H2O2 adsorbed on Mo(110) precovered with 10.7 O per nm², 1.12 nm² cell; rev-vdW-DF2 (remark: an adsorbed state may be short-lived; the layer has a lower arrangement that the search missed); d(O_ads–Mo_surf), shortest: 2.30 Å; adsorbate O–H bond length: 0.99 Å; O–O bond distance in the adsorbate: 1.48 Å